Crystal	Theory	Remark	Result
film of tetragonal AlInP2(001) [zincblende (100)] on orthorhombic barium germanate (001)	r2SCAN+rVV10	-	work of separation 0.818 J/m²; shortest distance across 2.16 Å; interface dipole 1.82 eV
Pnna SnWO4(010) on P3121 Se(10-10), fit 2	r2SCAN+rVV10	-	work of separation 0.249 J/m²; shortest distance across 3.19 Å; interface dipole 0.0953 eV
film of anti-ThCr2Si2-type Gd2BiO2(001) on cubic titanium carbide (100)	r2SCAN+rVV10	-	work of separation 2.25 J/m²; shortest distance across 2.61 Å; contact potential -0.590 eV
film of trigonal V6C5(0001) on tetragonal tungsten disilicide (110)	r2SCAN+rVV10	-	work of separation 4.37 J/m²; shortest distance across 1.93 Å; contact potential 1.08 eV
film of orthorhombic lead zirconate (100) on orthorhombic scandium(III) telluride (001)	r2SCAN+rVV10	-	work of separation 0.569 J/m²; shortest distance across 1.89 Å; interface dipole -1.03 eV
film of monoclinic Mg3P2O8(011) on hexagonal zinc oxide (11-20)	r2SCAN+rVV10	-	work of separation 0.776 J/m²; shortest distance across 2.00 Å; interface dipole 0.604 eV
film of orthorhombic zinc germanium nitride (010) on orthorhombic germanium selenide (001)	r2SCAN+rVV10	-	work of separation 0.752 J/m²; shortest distance across 1.88 Å; interface dipole 0.476 eV
film of titanium nitride (001) on yttrium oxide (110)	r2SCAN+rVV10	this method failed a lab check: a work of adhesion's change between two substrates	work of separation 1.17 J/m²; work of adhesion (at most twice the metal's surface energy) 1.17 J/m²; contact angle 110 degrees
film of titanium dioxide (101) [I41/amd] on cubic argon(110)	r2SCAN+rVV10	-	work of separation 0.131 J/m²; shortest distance across 3.26 Å; interface dipole 0.263 eV
film of cubic strontium oxide (100) on trigonal tin disulfide (0001)	r2SCAN+rVV10	-	work of separation 0.401 J/m²; shortest distance across 3.19 Å; interface dipole -1.30 eV
film of cubic AuZn(110) on cubic MgSe2(100)	r2SCAN+rVV10	this method failed a lab check: work of separation	work of separation 0.847 J/m²
P-3m1 Ag2F(10-10) on P213 RhSi(100)	r2SCAN+rVV10	-	work of separation 1.66 J/m²; shortest distance across 1.66 Å; contact potential 0.469 eV